DFT results

SbAlNAs (P3m1, no. 156)
functional: MACE-MPA-0 (machine-learned potential)
Hill shear modulus: 18.01 GPa
modulus of elasticity (Hill average): 49.77 GPa
elastic stiffness c11: 115.9 GPa
elastic stiffness c12: 81.20 GPa
elastic stiffness c13: 35.24 GPa
elastic stiffness c33: 108.9 GPa

ordered In0.5Al0.25Ga0.25P0.25As0.75 (P3m1, no. 156), 3 + 3 superlattice
functional: PET-MAD-S 1.6 (machine-learned potential)
average volume per atom: 25 Å³ per atom

HfSe2 (hafnium diselenide), 2D sheet, two layers, parallel, Se over Se
functional: HSE06+D3(BJ)-ATM
calculated Eg: 1.1 eV

Li2CuHgSb2 (P3m1, no. 156), 1 + 1 superlattice
functional: PBEsol+D3(BJ)
remark: doubtful: it includes the strain energy of another functional's geometry
enthalpy of formation: -0.3 eV/atom

chalcopyrite magnesium germanium phosphide
functional: DFT-PBE
orientationally averaged effective hole mass (harmonic average): 0.250 m₀

ordered CuAl0.5In0.5O2 (P3m1, no. 156), 1 + 1 superlattice
functional: PBE+D3(BJ)
near-Fermi-level density of states (DOS, window half-width ≈ 0.4 eV): 0.505 states/eV per atom
spin polarization near EF: -11.63 %
maximum spin magnetic moment on a single atom: 0.389 μB

ordered CdTe0.25S0.25Se0.5 (P3m1, no. 156), 1 + 1 superlattice
functional: r²SCAN+rVV10
orientationally averaged effective hole mass (harmonic average): 0.254 m₀

IrCoSi2 (Pmc21, no. 26)
functional: DFT (r2SCAN)
near-Fermi-level density of states (DOS, window half-width ≈ 0.4 eV): 0.357 states/eV per atom

BaCaNb2O6 (Amm2)
functional: DFT (r2SCAN)
remark: doubtful
near-Fermi-level density of states (DOS, window half-width ≈ 0.4 eV): 0.251 states/eV per atom

TaS2 (tantalum(IV) sulfide), 2D sheet
functional: PBE+D3(BJ)
work function φ: 5.9 eV

CrPI, sheet, two layers, turned 180°, P over a hollow
functional: rev-vdW-DF2
cell length a: 3.556 Å
mean nearest-neighbour distance: 2.501 Å
thickness d from the bottommost to the topmost atom: 9.009 Å
distance between the centres of the two layers: 5.941 Å

LaCuSn (P63/mmc, no. 194)
functional: DFT-PBEsol
average volume per atom: 24 Å³ per atom

ordered InP0.5As0.5 (P-4m2, no. 115)
functional: BLYP
calculated Eg: 0.0 eV

LaYH2O4 (P-1, no. 2), 2 + 2 superlattice
functional: DFT (r2SCAN)
mean interatomic distance between yttrium and its 7 nearest neighbouring atoms: 2.361 Å

ordered SnPbS0.5Se1.5 (Pm, no. 6), 2 + 2 superlattice
functional: DFT (r2SCAN)
electron effective mass m*: 0.24 m₀

WSTe, 2D sheet
functional: DFT (r2SCAN)
remark: doubtful
IP: 4.5 eV